According to r2SCAN+rVV10, Cu3Au-type InNi$_3$ (+2% strain along [110], no Poisson relaxation) has a density of states within about 0.2 eV of the Fermi level of 0.692 states/eV per atom, a mean Fermi velocity of 2.935 10⁵ m/s, a spin polarisation near the Fermi level of -63.72 %, a largest spin moment on one atom of 0.364 μB, an energy relative to the unstrained cell of 4.577 meV/atom and a uniaxial stress, positive in tension of 5.641 GPa.
At the PBEsol level, orthorhombic Au$_4$KNaRb$_2$S$_2$Se$_2$ (Imm2) shows a mean electronic relative permittivity of 5.082 and a long-wavelength refractive index (mean over directions) of 2.254.
According to DD-r2SCANH, theta-aluminum oxide (P = 3 GPa) has a calculated smallest direct gap of 8.927 eV. In the lab, Al2O3 (α, R-3c) at ambient pressure shows a band gap of 8.7 eV (single crystal).
At the evGW0@r2SCAN level, CsRbGeBr4 (I4mm) (-2% biaxial strain in the (110) plane) shows a calculated smallest direct gap of 2.328 eV.
According to HSE06@PBE, rhombohedral As$_2$CdK$_4$ (R-3m) (P = 2 GPa) has a calculated smallest direct gap of 1.522 eV.
According to HSE06+D3(BJ), monoclinic MoS$_4$V (P2/m) has a volume of 16.0 Å³/atom.
At the r2SCAN level, monoclinic AsLa$_4$NSb$_2$ (P2/m) shows a density of 6.273 g/cm³, a mean distance to the nearest neighbour of 2.914 Å, a lattice constant a of 7.434 Å, a lattice constant b of 4.382 Å, a lattice constant c of 7.627 Å and a β of the conventional cell of 108.9 °.
According to PET-MAD-S 1.6 (machine-learned potential), rhombohedral GaIn$_4$PSb$_4$ (R3m) has a volume of 31.8 Å³/atom.
At the HSE06 level, tetragonal Hg$_4$Po$_2$SSe (I-4) shows a volume of 32.8 Å³/atom.
According to PBEsol, tetragonal Cu$_2$Ta (I4/mmm) has a transverse speed of sound in a polycrystal of 2.030 km/s and an elastic Debye temperature of 286.2 K.
According to PET-OMat-S (machine-learned potential), trigonal AlAs$_2$Ga$_2$P (P3m1) has a shear modulus (Hill average) of 41.37 GPa, a Young's modulus (Hill average) of 102.8 GPa, an elastic constant C11 of 129.4 GPa, an elastic constant C12 of 39.46 GPa, an elastic constant C13 of 30.60 GPa and an elastic constant C33 of 137.9 GPa.
At the rev-vdW-DF2 level, WMo2STe3Se2 (Cm) shows a formation energy of -0.42 eV/atom.